Calculations on gallium incorporated on the germanium sublattice in SrMg<sub>2</sub>Zn<sub>2</sub>Ge<sub>2</sub> (No. 166) (substitution level 1/8) with DFT (PBEsol) yield a substitution energy of -0.02 eV.
With r2SCAN+D3(BJ), we obtain for niobium incorporated on the lutetium sublattice (site 2 of 2) in LSO (No. 14) (substitution level 1/8) a substitution energy of 4.81 eV.
Calculations on Sb substituting for Hg in HgTe (F-43m) (6.25% Sb) with DFT (PBEsol) yield a refractive index at 193 nm of 1.196 and an extinction coefficient at 193 nm of 2.081.
With DFT (PBEsol), we obtain for a neutral palladium-on-vanadium antisite defect in V<sub>2</sub>PdCu (No. 123) (32-atom simulation cell) a density of states within about 0.4 eV of the Fermi level of 0.994 states/eV per atom.
Calculations on BaAuO<sub>2</sub>(11-20) (No. 166) (thickness t = 6.3 Å) with r2SCAN meta-GGA yield a theoretical band gap of 0.00 eV.
With DFT (PBEsol), we obtain for vanadium incorporated on the zinc sublattice (site 2 of 2) in Cd<sub>2</sub>ZnTe<sub>3</sub> (No. 1) (substitution level 1/4) a substitution energy of 1.59 eV.
Calculations on CsK<sub>4</sub>CuO<sub>2</sub>Se (No. 123) with HSE06+SOC yield a theoretical widest gap near the Fermi level of 2.563 eV and a theoretical gap between filled and empty levels of 2.563 eV.
Calculations on Nb<sub>2</sub>Mo<sub>2</sub>CN<sub>3</sub>(110) (No. 10) (thickness t = 5.1 Å) with r2SCAN meta-GGA yield a density of states within about 0.2 eV of the Fermi level of 0.639 states/eV per atom.
Calculations on In<sub>2</sub>PSb(110) (No. 122) (thickness t = 4.4 Å) with HISS yield an electron affinity of 3.39 eV.
Calculations on Mg<sub>2</sub>GeSiO<sub>6</sub> (No. 14) with DFT (PBEsol) (remark: without LO-TO splitting) yield a highest zone-center phonon frequency of 784 cm-1.
With BEEF-vdW, we obtain for Fe substituting for Mn in MnI4 (P-1) (1 in 6) (remark: doubtful: it relaxed to a cell whose proportions differ from the given one's by over 8%) a net spin moment of the cell of 19.01 μB and a largest spin moment on one atom of 3.410 μB.
With DFT (PBEsol), we obtain for a neutral zirconium-on-hafnium antisite defect in HfZr<sub>4</sub>C<sub>5</sub> (No. 139) (50-atom simulation cell) a mean outward shift of the defect site's first shell of neighbours of 0.013 Å and a largest shift of a host atom of 0.014 Å.